1. Sc2PtGe (space group P21/m), (001) surface: r2SCAN E_vac − EF 2.75 eV
2. In5NiHo (space group P4/mmm, no. 123): r²SCAN+rVV10 compression modulus 77 GPa